First-principles data

Within r²SCAN+rVV10, monoclinic BiO2(100) deposited on orthorhombic AlGaN2(100) [wurtzite (11-20)] is found to have a work of separation of 1.34 J/m², a shortest distance across of 1.88 Å and an interface dipole of -1.67 eV.

tetragonal Bi2OS2(001) deposited on cubic InSb(100), lattice match 2 was studied in r²SCAN+rVV10, where its work of separation equals 0.397 J/m², its shortest distance across equals 2.74 Å and its interface dipole equals -0.388 eV.